Simulation summary

Task: estimate the HSE06-D3(BJ)//r2SCAN+rVV10 result for MoO2Cl2 adsorbed on a full inhibitor layer of butanethiol (bound by BuSH + OH* → C4H9S* + H2O; 3.8 per nm²) on monoclinic HfO2(-111) hydroxylated to 2.3 OH/nm² at terminal sites and 2.3 OH/nm² at bridging sites (A = 1.31 nm² per cell) (remark: not checked against measurements).
Answer: molecular adsorption energy (negative if bound) -1.46 eV